First-principles data

With HSE06, we obtain for the (1 1 0) facet of monoclinic Bi2In2Au3 in C2/m (d_slab = 8.1 Å) an electronic DOS in a window of about ±0.2 eV centered on the Fermi energy of 0.390 states/eV per atom.
Calculations on the (1 0 0) facet of tetragonal InRh3 in I4/mmm (d_slab = 3.9 Å) with rev-vdW-DF2 yield a vacuum work function of 4.9 eV.
Calculations on the (10-10) facet of rhombohedral BiMg5 in R32 (d_slab = 6.4 Å) with r2SCAN yield an avg. NN distance rNN of 3.023 Å, a slab thickness between the outermost nuclei of 5.261 Å and a separation of the closest pair of atoms of 2.970 Å.
With PBEsol, we obtain for an atomically thin sheet of Sb2Se3 an electron affinity (EA) of 4.5 eV.
With SevenNet-l3i5 (machine-learned potential), we obtain for the (0 1 0) facet of orthorhombic Co3FeGe in Cmcm (d_slab = 14.1 Å) a surface energy of 2.4 J m⁻².
Calculations on a neutral missing magnesium atom (v_Mg) (site 2 of 2) in cubic TiMg7H16 in Fm-3m (supercell of 24 atoms) with PBEsol+DMFT yield a long-time d-shell moment in the paramagnet (maximum over sites) of 0.911 μB and a maximum equal-time d-shell moment of 1.633 μB.
With PBEsol, we obtain for yttrium incorporated on the scandium sublattice (Y_Sc) (10-fold site) in monoclinic Zn5PdSc2 in P21/m (1-in-8 replacement) an energy of substitution of 0.1 eV.
With HSEsol, we obtain for the (001) surface of MnNi2 in I41/amd (10.8 Å film) a calculated electronic band gap of 0.0 eV.